Simulation summary

Calculations on a neutral N monovacancy in RhCo3N (Pm-3m, #221) (supercell of 40 atoms) with r2SCAN yield an average outward displacement of the defect's nearest neighbors of -0.106 Å and a displacement d_max of the most displaced host atom of 0.106 Å.
Calculations on a neutral Mo-on-Ti antisite defect in TiMoSn (I4/mmm, #139) (supercell of 30 atoms) with r2SCAN yield an average outward displacement of the defect's nearest neighbors of -0.009 Å and a displacement d_max of the most displaced host atom of 0.028 Å.
Calculations on a neutral Ga-on-Ni antisite defect in AgNi2GaF8 (Cmmm, #65) (supercell of 24 atoms) with r2SCAN yield an average outward displacement of the defect's nearest neighbors of -0.136 Å and a displacement d_max of the most displaced host atom of 0.302 Å.
With PBEsol, we obtain for a neutral Te monovacancy (next to 3 Cd and 1 Pb) in PbCd2Te3 (Pmn2_1, #31) (supercell of 24 atoms) an average outward displacement of the defect's nearest neighbors of -0.468 Å and a displacement d_max of the most displaced host atom of 1.155 Å.
With r2SCAN, we obtain for a neutral Ru-on-Hf antisite defect (site 2 of 3) in Hf5TaRu6 (Immm, #71) (supercell of 24 atoms) an average outward displacement of the defect's nearest neighbors of 0.068 Å and a displacement d_max of the most displaced host atom of 0.184 Å.
Calculations on a neutral N monovacancy (next to 4 Al and 2 Sc) in Sc2InAl2N5 (Imm2, #44) (supercell of 50 atoms) with r2SCAN yield an average outward displacement of the defect's nearest neighbors of 0.081 Å and a displacement d_max of the most displaced host atom of 0.115 Å.
Calculations on a neutral Rh monovacancy (site 2 of 3) in Mo3Rh5 (Amm2, #38) (supercell of 32 atoms) with r2SCAN yield an average outward displacement of the defect's nearest neighbors of -0.033 Å and a displacement d_max of the most displaced host atom of 0.087 Å.
Calculations on a neutral La vacancy (site 2 of 2) in La3Rh9B2Ge (P-3m1) (30-atom cell) with r2SCAN yield an average outward displacement of the defect's nearest neighbors of -0.021 Å and a displacement d_max of the most displaced host atom of 0.119 Å.
Calculations on a neutral Pb monovacancy (site 4 of 4) in Pb4SnSeTe4 (I4mm, #107) (supercell of 30 atoms) with r2SCAN yield an average outward displacement of the defect's nearest neighbors of 0.050 Å and a displacement d_max of the most displaced host atom of 0.252 Å.
With r2SCAN, we obtain for a neutral Ca monovacancy in CaMgSc2Zn4 (R-3m, #166) (supercell of 32 atoms) an average outward displacement of the defect's nearest neighbors of -0.551 Å and a displacement d_max of the most displaced host atom of 0.639 Å.
Calculations on a neutral Se monovacancy in Sr2Cu3Se2O2 (I4/mmm, #139) (supercell of 36 atoms) with r2SCAN yield an average outward displacement of the defect's nearest neighbors of -0.242 Å and a displacement d_max of the most displaced host atom of 0.249 Å.
Calculations on a neutral Au-on-Ca antisite defect in Ca2AuCuP2 (P-6m2, #187) (supercell of 24 atoms) with r2SCAN yield an average outward displacement of the defect's nearest neighbors of 0.027 Å and a displacement d_max of the most displaced host atom of 0.231 Å.